First-principles data

FeSn(PO4)2 (space group #11) / r2SCAN+U / linear strain along a (%) per 1% increase in volume: 0.29 / Δb/b (%) per 1% ΔV/V: 0.37 / axial strain εc (%) at a volume strain of 1%: 0.35
KLiSi2O5 (space group P21), at 600 K / DFT (r2SCAN) / frequency ω at which the normalized cumulative κL reaches 50%: 153 1/cm / frequency ω at which the normalized cumulative κL reaches 90%: 663 1/cm
Si2Se3S (space group Cm) / r2SCAN+rVV10 / vibrational contribution to the free energy at 50 K: 43 meV atom⁻¹ / vibrational contribution to the free energy at 100 K: 38 meV atom⁻¹ / vibrational contribution to the free energy at 200 K: 19 meV atom⁻¹ / vibrational contribution to the free energy at 298 K: -10 meV atom⁻¹ / vibrational contribution to the free energy at 600 K: -137 meV atom⁻¹ / vibrational contribution to the free energy at 1000 K: -364 meV atom⁻¹
BiSb3S6 (space group #11), p-type carriers / HSE06 + SOC / absolute Seebeck coefficient S(T = 900 K) at doping level N = 1e+18 cm⁻³: 666 μV K⁻¹ / absolute Seebeck coefficient S(T = 900 K) at doping level N = 1e+19 cm⁻³: 489 μV K⁻¹ / absolute Seebeck coefficient S(T = 900 K) at doping level N = 1e+20 cm⁻³: 290 μV K⁻¹ / absolute Seebeck coefficient S(T = 900 K) at doping level N = 1e+21 cm⁻³: 100 μV K⁻¹
HoAuSn (space group F-43m), electrons / hybrid DFT (HSE06) / absolute Seebeck coefficient S(T = 600 K) at doping level N = 1e+18 cm⁻³: -18 μV K⁻¹ / absolute Seebeck coefficient S(T = 600 K) at doping level N = 1e+19 cm⁻³: -127 μV K⁻¹ / absolute Seebeck coefficient S(T = 600 K) at doping level N = 1e+20 cm⁻³: -198 μV K⁻¹ / absolute Seebeck coefficient S(T = 600 K) at doping level N = 1e+21 cm⁻³: -60 μV K⁻¹
double perovskite Ba2TmRuO6, evaluated at temperature T = 600 K / DFT (r2SCAN) / frequency ω at which the normalized cumulative κL reaches 50%: 74 1/cm / frequency ω at which the normalized cumulative κL reaches 90%: 191 1/cm
ZnAu2O4 (space group #88), p-type carriers / HSE06 + SOC / maximum S²σ/τ at 300 K: 60 ×10¹⁰ W/(m K² s) / maximum S²σ/τ at 600 K: 100 ×10¹⁰ W/(m K² s) / maximum S²σ/τ at 900 K: 120 ×10¹⁰ W/(m K² s)
CdBeSe2 (space group Pna21), electrons / r2SCAN + SOC / absolute Seebeck coefficient S(T = 900 K) at doping level N = 1e+18 cm⁻³: -432 μV K⁻¹ / absolute Seebeck coefficient S(T = 900 K) at doping level N = 1e+19 cm⁻³: -241 μV K⁻¹ / absolute Seebeck coefficient S(T = 900 K) at doping level N = 1e+20 cm⁻³: -91 μV K⁻¹
MnCu3 (space group #221) / DFT (r2SCAN) / magnetic moment per atom: 0.0 μB/atom
MgHg2CdSe4 (space group #121) / r2SCAN+rVV10 and r2SCAN / largest longitudinal piezoelectric stress constant: 0.39 C/m² / largest longitudinal piezoelectric charge coefficient: 9.3 pC/N / maximum shear piezoelectric coefficient d: 17.4 pC/N / abs(dh): 0.0 pC/N / maximum g33 over all directions: 67.2 mV m/N / max. coupling kt²: 1.4 %
BeCdGe2As4 (space group #82), evaluated at temperature T = 300 K / DFT (r2SCAN) / κL,a: 15 W/m·K / lattice thermal conductivity along the b axis: 15 W/m·K / LTC along the c-axis: 12 W/m·K
PdSn (space group #62) / DFT (r2SCAN) / phonon cut-off frequency ν_max: 190 1/cm / phonon band centre: 123 1/cm / TD derived from the average phonon frequency: 236 K / largest gap in the phonon spectrum: 0 1/cm / zero-point vibrational energy: 22.9 meV atom⁻¹ / specific heat at constant volume at 298 K: 0.214 kJ/(kg K)